First-principles data

r²SCAN+rVV10 gives melt-quenched amorphous germanium-tellurium-sulfur (47 at.% Ge, 34 at.% Te and 19 at.% S) (remark: a learned potential made the glass) a dens. of 4.904 g/cm³, a tensile modulus of 28.6 GPa, an average coordination number of 2.94, an average bond length of 2.589 angstrom and a formation energy per atom of -0.0284 eV atom⁻¹.
r²SCAN+rVV10 gives melt-quenched amorphous Hf-Ta-Ba-O (cation ratio Hf:Ta:Ba = 40:35:25) (remark: a learned potential made the glass) a dens. of 7.634 g/cm³, a tensile modulus of 85.8 GPa, an average coordination number of the cations of 6.44, an average bond length of 2.281 angstrom and a formation energy per atom of -3.42 eV atom⁻¹.
r²SCAN+rVV10 predicts that melt-quenched amorphous Si26.9Al9B4.9O28.4N30.8 (remark: a learned potential made the glass) has a dens. of 2.776 g/cm³, a tensile modulus of 169 GPa, an average coordination number of the cations of 3.96, an average bond length of 1.709 angstrom and a formation energy per atom of -1.91 eV atom⁻¹.
r²SCAN+rVV10 predicts that amorphous Al92Sc8 oxide (remark: a learned potential made the glass) has a dens. of 3.200 g/cm³, a tensile modulus of 156 GPa, an average coordination number of the cations of 4.65, an average bond length of 1.837 angstrom and a formation energy per atom of -3.27 eV atom⁻¹.